First-principles data

1. single Ru adatom on Ta(110) with Ge in a quarter of its top layer: r2SCAN+rVV10 (remark: probably depends on the cell's size; the clean slab's structure differs between functionals; the added element's arrangement is assumed) shortest interatomic distance to Ta at the top of the lowest hopping barrier 2.31 angstrom, vertical distance above the clean surface's outermost atom at the saddle of the minimum-barrier hop 1.75 angstrom, atoms-in-molecules (AIM) charge at the saddle point of the minimum-barrier hop -0.83 e, absolute Hirshfeld spin moment of the adatom at the saddle point of the easiest hop 0.00 Bohr magnetons